First-principles data

Crystal  Case  Functional  Remark  net Ru growth per cycle at 100 °C [atoms/nm²]  net Ru growth per cycle at 200 °C [atoms/nm²]
Ru thermal ALD on Ru(0001) with RuCl4 as the precursor and CH3CH(CH3)OH as the co-reactant  doses: 10 Pa for 2 s then 100 Pa for 10 s, with 5 s purges  a mean-field microkinetic model on rev-vdW-DF2 (worse than guessing on published processes)  this model missed its lab check; no growth of Ru; that may be false, as this functional puts deposition too far uphill  0.00  0.13